| Crystal | Space group | System | Theory | Surface energy [J/m²] |
|---|---|---|---|---|
| Zn2Au10Sr(011) surface | Fmmm | - | DFT-r2SCAN | 0.82 |
| Ti3Rh2Cd3 | P-62m | (11-20) surface | DFT-r2SCAN | 1.68 |